bare TiN(100), reaction Ru(EtCp)(NC4H4) → Ru(EtCp)* + NC4H4* (Ru(EtCp)(NC4H4) = (ethylcyclopentadienyl)(pyrrolyl)ruthenium) at a full inhibitor layer of butanethiol (bound by BuSH → C4H9S* + ½ H2; 5.6 per nm²), less one molecule per cell,, 1.78 nm² cell, gas at 10 Pa by transition-state theory on rev-vdW-DF2//r2SCAN+rVV10 (remark: not checked against measurements; from a constrained structure, not a true saddle; the final products' energy is unknown; the reference layer relaxed to a lower form; with estimated vibrations) => log10 of the site-normalized net reaction rate in s⁻¹ at 150 °C, with competing channels neglected -51.5, log10 of the site-normalized net reaction rate in s⁻¹ at 250 °C, with competing channels neglected -41.9, log10 of the site-normalized net reaction rate in s⁻¹ at 350 °C, with competing channels neglected -35.4
α-cristobalite SiO₂(101) surface with 4.9 Cl atoms per nm², bis(ethylbenzene)molybdenum adsorbed, slab cell with a surface area of 1.63 nm² by transition-state theory on r2SCAN+rVV10 (remark: not checked against measurements) => Arrhenius E_des for intact molecular desorption at 250 °C 0.53 eV, log10 of the prefactor of molecular desorption in s⁻¹ at 250 °C 18.0, log10[k_des,mol (s⁻¹)] at 150 °C 11.7, log10[k_des,mol (s⁻¹)] at 250 °C 12.9
bare W(110) surface, tetrakis(dimethylamido)hafnium adsorbed on a full inhibitor layer of (dimethylamino)dimethyl(3,3,3-trifluoropropyl)silane (bound by SiMe2(C2H4CF3)(NMe2) → SiC6H13NF3* + CH3*; 1.3 per nm²), less one molecule per cell,, 1.48 nm² periodic slab, gas held at 10 Pa by transition-state theory on optB88-vdW//r2SCAN+rVV10 (remark: not checked against measurements; with estimated vibrations) => lg θeq for molecular adsorption at 250 °C, with no reactions considered 0.0
a-HfO₂ slab with 6.7 surface OH per nm², tetrakis(dimethylamido)hafnium adsorbed on a full inhibitor layer of butyltrihydroxysilane (bound by Si(nBu)(OH)3 + OH* → SiC4H11O3* + H2O; 4.2 per nm²), slab cell with a surface area of 1.19 nm² by transition-state theory on r2SCAN+rVV10 (remark: not checked against measurements; one patch of a glass that a learned potential made; the reference layer relaxed to a lower form; with estimated vibrations) => Arrhenius E_des for intact molecular desorption at 250 °C 0.64 eV, log10 of the prefactor of molecular desorption in s⁻¹ at 250 °C 19.1, log10[k_des,mol (s⁻¹)] at 150 °C 11.5, log10[k_des,mol (s⁻¹)] at 250 °C 13.0
bare Ru(0001), reaction Ru(EtCp)2 → C14H17Ru* + H* (by C-H scission; Ru(EtCp)2 = bis(ethylcyclopentadienyl)ruthenium) at a full inhibitor layer of (dimethylamino)dimethyl(3,3,3-trifluoropropyl)silane (bound by SiMe2(C2H4CF3)(NMe2) → SiC7H15NF3* + ½ H2; 1.9 per nm²), 1.57 nm² cell, gas at 10 Pa by transition-state theory on optB88-vdW//r2SCAN+rVV10 (remark: not checked against measurements; an unconfirmed saddle; assumes that the H is carried off; may include the layer's own decomposition; other bonds change too; the inhibitors move aside, over an unknown barrier; the true top may be higher; with estimated vibrations) => log10 of the site-normalized net reaction rate in s⁻¹ at 250 °C, with competing channels neglected 4.1, log10 of the site-normalized net reaction rate in s⁻¹ at 350 °C, with competing channels neglected 4.1
bare Cu(111) surface, reaction Ru(PhEt)(Et-chd) → Ru(Et-chd)* + PhEt* (Ru(PhEt)(Et-chd) = (1-ethyl-1,4-cyclohexadiene)(ethylbenzene)ruthenium), slab cell with a surface area of 1.48 nm² by rev-vdW-DF2//r2SCAN+rVV10 (remark: not checked against measurements) => ΔEr for forming the adsorbed products from the non-interacting reactants -1.15 eV